Simulation summary

gas-phase reaction ZnCl(O2CH) → ZnHCl + CO2
functional: transition-state theory on ωB97M-V//PBE0-D3(BJ)
remark: not checked against measurements
log10 of the HPL rate constant k∞ in s⁻¹ at 200 °C: -3.3
log10 of the HPL rate constant k∞ in s⁻¹ at 300 °C: -0.3
log10 of the HPL rate constant k∞ in s⁻¹ at 400 °C: 1.8

the gas-phase reaction SiH3(NHiPr) → SiH2 + iPrNH2
functional: transition-state theory on ωB97M-V//PBE0-D3(BJ)
remark: not checked against measurements
log10 of the HPL rate constant k∞ in s⁻¹ at 200 °C: -18.9
log10 of the HPL rate constant k∞ in s⁻¹ at 300 °C: -13.3
log10 of the HPL rate constant k∞ in s⁻¹ at 400 °C: -9.3

gas-phase reaction ZrCp2(OiPr)2 → ZrCp2H(OiPr) + Me2CO
functional: transition-state theory on r2SCAN-D4//PBE0-D3(BJ)
remark: not checked against measurements
log10 of the HPL rate constant k∞ in s⁻¹ at 200 °C: -8.7
log10 of the HPL rate constant k∞ in s⁻¹ at 300 °C: -4.8
log10 of the HPL rate constant k∞ in s⁻¹ at 400 °C: -2.1

gas-phase reaction Si(OMe)3(OtBu) → Si(OH)(OMe)3 + Me2C=CH2
functional: transition-state theory on CCSD(T)//PBE0-D3(BJ)
remark: not checked against measurements
log10 of the HPL rate constant k∞ in s⁻¹ at 200 °C: -12.5
log10 of the HPL rate constant k∞ in s⁻¹ at 300 °C: -7.9
log10 of the HPL rate constant k∞ in s⁻¹ at 400 °C: -4.6

gas-phase reaction Si(NMe2)3(NEtMe) → Si(NHMe)(NMe2)3 + C2H4
functional: transition-state theory on r2SCAN-D4//PBE0-D3(BJ)
remark: not checked against measurements
log10 of the HPL rate constant k∞ in s⁻¹ at 200 °C: -17.6
log10 of the HPL rate constant k∞ in s⁻¹ at 300 °C: -12.2
log10 of the HPL rate constant k∞ in s⁻¹ at 400 °C: -8.4

gas-phase reaction GaMe2(NHMe) → GaHMe2 + HN=CH2
functional: transition-state theory on ωB97M-V//PBE0-D3(BJ)
remark: not checked against measurements
log10 of the HPL rate constant k∞ in s⁻¹ at 200 °C: -5.8
log10 of the HPL rate constant k∞ in s⁻¹ at 300 °C: -2.5
log10 of the HPL rate constant k∞ in s⁻¹ at 400 °C: -0.2

gas-phase reaction Sr(NMe2)2 → SrH(NMe2) + MeN=CH2
functional: transition-state theory on ωB97M-V//PBE0-D3(BJ)
remark: not checked against measurements; the saddle lies below the separated products
log10 of the HPL rate constant k∞ in s⁻¹ at 200 °C: 1.9
log10 of the HPL rate constant k∞ in s⁻¹ at 300 °C: 5.0
log10 of the HPL rate constant k∞ in s⁻¹ at 400 °C: 6.5

gas-phase reaction BH2(OSiMe3) → BH + SiMe3(OH)
functional: transition-state theory on CCSD(T)//PBE0-D3(BJ)
remark: not checked against measurements; the saddle lies below the separated products
log10 of the HPL rate constant k∞ in s⁻¹ at 200 °C: -36.5
log10 of the HPL rate constant k∞ in s⁻¹ at 300 °C: -27.7
log10 of the HPL rate constant k∞ in s⁻¹ at 400 °C: -21.5